Sn7AuHf10 (space group P-31m) by DFT (r2SCAN) => Drude plasma frequency 2.77 eV, rms Fermi velocity ⟨v_F²⟩^(1/2) 3.35 ×10⁵ m/s, ρλ 23.6 ×10⁻¹⁶ Ω m², minimum plasma frequency 1.89 eV, Drude plasma energy (maximum over directions) 3.98 eV, resistivity × MFP along the best axis 12.9 ×10⁻¹⁶ Ω m²
TaNiB (space group P21/m) by DFT (r2SCAN) => color coordinate L* 78, redness (a*) 0.00, b* (CIELAB color) 2, colour coordinate C* (CIELAB) 2